First-principles data

With DFT (r2SCAN), we obtain for K2Sr2Mg5TiSb8O30 (P3) an E_f of -2.20 eV/atom.
With DFT (r2SCAN), we obtain for NiPt3 (P4/mmm) a bulk modulus B0 of 254 GPa.
Calculations on Lu2Co2I (P63/mmc) (face: (0 0 1)) with a learned potential, on slabs that it relaxed and DFT didn't yield a ⟨γ⟩_Wulff (MLIP-relaxed slabs, not DFT-relaxed) of 0.79 J/m², an area fraction of the dominant facet family in the Wulff shape (MLIP-relaxed slabs, no DFT relaxation) of 57 %, a Wulff shape flatness (MLIP-relaxed slabs, no DFT relaxation) of 2.89, an equilibrium morphology elongation (slabs optimised with an ML potential, not with DFT) of 1, a Wulff particle sphericity Ψ (surface slabs relaxed by a machine-learning force field, not DFT) of 0.78 and an area fraction of {001} facets in the Wulff shape (MLIP-relaxed slabs, no DFT relaxation) of 57 %.
Calculations on Ir2Si3Se3 (R-3) with r²SCAN+rVV10 yield a volume of 18.7 Å³ per atom.
Calculations on ScIrAl2 (Fm-3m) with r²SCAN+rVV10 yield an E_f of -0.76 eV/atom.
With DFT (r2SCAN), we obtain for Mg2ZnO3 (P-3m1) a net magnetization of 0.00 Bohr magnetons per atom.
With DFT (r2SCAN), we obtain for the (20-21) facet of Ni3Ga2Al (P6/mmm) (no spin) a work function of 4.61 eV.
With r²SCAN+U, we obtain for W(AsO3)(AsO4) (C2) a volume of 14.6 Å³ per atom.